Simulation summary

Ga dangling bond (backed by two As and one O) with added SH near the interface of Al2O3 on cation-terminated In0.5Ga0.5As(001), 0.3 Å into the In0.5Ga0.5As from interface 2, the lower cation-terminated (001) face of In0.5Ga0.5As against Al2O3 / HISS (remark: one site in one model; shallow levels aren't counted; a lower structure may be missing; the passivant also bonds to other atoms) / defect charge q stable over the whole In0.5Ga0.5As bandgap: 0.00 e